Simulation summary

When Sc3CuZnCd2Si2 (space group Amm2, No. 38) is calculated with r²SCAN, the mean atomic volume is 17.8 Å³/atom.
When Ge substituting for Ga (next to 1 In and 3 Se) in In4Ga2TeSe5 (space group P3m1) (1 in 6) is calculated with TASK, the net spin magnetisation per cell is 1 μB and the largest atomic spin magnetic moment is 0.195 μB.
When the (101) surface plane of SrNi4In2 (space group I4/mcm, No. 140) (thickness t = 5.5 Å) is calculated with GGA-PBEsol, the calculated band-gap energy is 0.00 eV.
When In substituting for Ti in TiPtS4 (space group P-3m1, No. 164) (substitution level 1/4) is calculated with LDA, the mean density of states in a window of roughly ±0.4 eV centred on E_F is 0.221 states/eV per atom.
We ran MACE-MPA-0 (machine-learned potential) on the (11-20) surface plane of CaIr2O6 (space group P-31m, No. 162) (thickness t = 7.9 Å) and found that its surface energy per unit area is 0.98 J/m^2.
We ran r2SCAN+SOC on the (100) surface plane of HfNb2N (space group P4/nmm, No. 129) (thickness t = 9.7 Å) and found that its work function φ is 3.52 eV.
When the (100) surface of PdAu3In2 (space group C2/m) (17.8 Å film) is calculated with LDA, the calculated band-gap energy is 0.00 eV.
When neutral Ti on the Hf site in Hf2Ti3Rh (space group R-3m, No. 166) (periodic cell with 24 atoms) is calculated with optPBE-vdW, the mean density of states in a window of roughly ±0.4 eV centred on E_F is 1.260 states/eV per atom.
When V7Fe6 (space group R-3m, No. 166) is calculated with r²SCAN (remark: doubtful), the total magnetic moment per atom is 0.68 μB/atom.
We ran GGA-PBEsol on Ni substituting for Pd (next to 4 Cu, 5 Pd and 3 Y) in Y2Pd5Cu5 (space group Pmmm, No. 47) (substitution level 1/10) and found that its mean density of states in a window of roughly ±0.4 eV centred on E_F is 0.362 states/eV per atom.
We ran HSE on a neutral Y-on-Sc antisite (site 2 of 2) in YScN2 (space group P2/m) (24-atom cell, from the pure elements) (remark: doubtful: it includes the strain energy of another functional's geometry) and found that its E_form is 0.65 eV.
We ran r²SCAN on Ti3Ni2Zn (space group P4/mmm, No. 123) and found that its ρ is 6.456 g/cc, its ⟨d_NN⟩ is 2.607 Å and its mean nearest-neighbour (NN) distance of titanium for a coordination number of 14 is 2.804 Å.
When the (100) surface plane of TaRh8 (space group I4/mmm, No. 139) (thickness t = 8.1 Å) is calculated with r²SCAN, the mean density of states in a window of roughly ±0.2 eV centred on E_F is 1.238 states/eV per atom.
When MgZn2Se2Te (space group Cm, No. 8) is calculated with HSE, the calculated direct band gap is 2.411 eV.
When the (110) surface of Ta8Au (space group I4/mmm) (6.8 Å film) is calculated with HSE, the calculated band-gap energy is 0.00 eV.
We ran GGA-PBEsol on a neutral vacant Ge site in La2GeMoO8 (space group I-4, No. 82) (periodic cell with 48 atoms) and found that its net spin magnetisation per cell is 4 μB and its largest atomic spin magnetic moment is 0.595 μB.